First-principles data

Compound	Space group	Case	Theory	Result
BaIrGa	P4/nmm	-	DFT-r2SCAN	volume 24.8 Å3/atom
SrRh2Ge2	I4/mmm	(103) surface	DFT-r2SCAN	vacuum work function 3.77 eV